Computed values

PBEsol gives trigonal BaHInSi (space group P3m1) a bulk elastic modulus of 46 GPa.

PBEsol gives Cs2Pb2O3 (space group R-3m) a bulk elastic modulus of 22 GPa.

r²SCAN predicts that monoclinic As3Mg2PSi2 (space group C2) has a bulk elastic modulus of 70 GPa.

PBEsol gives monoclinic HgTe4Zn3 (space group Cm) a bulk elastic modulus of 47 GPa.

HSE06 gives tetragonal magnesium orthogermanate (space group I-42m) a bulk elastic modulus of 89 GPa. Experiment gives Mg2GeO4 (olivine, Pnma) a bulk modulus of 120 GPa (single crystal, 298 K, adiabatic).

PBEsol gives orthorhombic Al2B3N4P (space group Imm2) a bulk elastic modulus of 237 GPa.

PET-OMAD-S (machine-learned potential) gives tetragonal Ca2YZn (space group P4mm) a bulk elastic modulus of 29 GPa.

PBEsol predicts that trigonal Al2CFHf4 (space group P-3m1) has a bulk elastic modulus of 122 GPa.

PET-OMat-S (machine-learned potential) gives hexagonal Cu3Ge2Sc3Si (space group P-62m) a bulk elastic modulus of 108 GPa.

PET-OMat-S (machine-learned potential) predicts that tetragonal Cd2Pd3 (space group I4/mmm) has a bulk elastic modulus of 120 GPa.

EAM (force field) gives orthorhombic Co2Pd3Pt3 (space group Fmmm) a bulk elastic modulus of 259 GPa.

PET-OMat-S (machine-learned potential) gives HfTiRh6 (space group P4/mmm) a bulk elastic modulus of 219 GPa.

PET-OMat-S (machine-learned potential) gives monoclinic Gd3RbS6Tl2 (space group C2/m) a bulk elastic modulus of 43 GPa.

PET-OMat-S (machine-learned potential) predicts that rhombohedral BiMn2O6Y (space group R3) has a bulk elastic modulus of 112 GPa.

MACE-MPA-0+D3(BJ) (machine-learned potential) gives SrCaZnTeO6 (space group Cm) a bulk elastic modulus of 133 GPa.

SOGGA predicts that rhombohedral CaRaSe2 (space group R-3m) has a bulk elastic modulus of 44 GPa.